Simulation summary

Within DFT-r2SCAN, rhombohedral RbBiS2 (rubidium bismuth sulfide) in R-3m, No. 166 is found to have a density of 5.16 g/cm³, an energy above competing phases of -44 meV/atom and a cohesive energy of 3.14 eV/atom.
BeSn2OF4 in P-1 was studied in r2SCAN+rVV10, where its theoretical band gap equals 3.3 eV.
1T-TiTe2 in P-3m1, No. 164 was studied in DFT-r2SCAN, where its density equals 5.82 g/cm³, its energy above competing phases equals -36 meV/atom, its cohesive energy equals 3.90 eV/atom and its states at Fermi level equals 0.38 per eV per atom. In experiments on it, the density is 6.24 g/cm³ and the cohesive energy is 3.84 eV per atom (heats of formation).
tetragonal N1 O1 Y2 in I4_1/amd, No. 141 was studied in PBEsol with the coupling to phonons, where its Sommerfeld coefficient γ equals 3.11 mJ/(mol K²).
cubic Cl6 Rb2 Se1 in Fm-3m, No. 225 was studied in DFT-HSE06, where its theoretical band gap equals 3.1 eV.
hexagonal MnS (manganese sulfide) in P6_3mc, No. 186 was studied in DFT-HSE06, where its net moment equals 0.0 μB per atom.
trigonal CsMg2BiH2 (cesium magnesium bismuth hydride) in P-3m1, No. 164 was studied in r2SCAN+rVV10, where its volume equals 27 Å³ per atom.
Within DFT-r2SCAN, SrS3 in Imm2 is found to have a volume of 27 Å³ per atom.